α-cristobalite SiO₂(101) surface with 4.9 single silanol groups per nm², Sb atom (in C4H11N2Sb; bonded to 2 N, and to O of the surface) of the adsorbed product of the step O-Sb(NMe2)2* + H → O-Sb(NMe2)(NMeCH2)* + H2 (earlier: Sb(NMe2)3 binds at O-H and loses NMe2 as HNMe2), surface concentration Γ = 0.61 nm⁻² | PBEsol ΔSCF on r2SCAN+rVV10 geometries (remark: its lab check passed, but had no case like this; its calibration, in a metal, may not carry over; the product may have lower forms; less sure, as electrons probably drifted into a level that the hole pulls down) | Sb 3d5/2 binding energy (referenced to the vacuum level of the adsorbate-free surface, calibrated to one measured line): 535.60 eV